DFT results

- hexagonal TcBe₂ (space group P6₃/mmc), ion: Be, by: vacancy: the learned potential PET-MAD (on structures that it relaxed and DFT didn't) Be vacancy migration barrier from a machine-learned potential 1.09 eV, Be vacancy migration barrier for 3D diffusion (machine-learning potential) 1.09 eV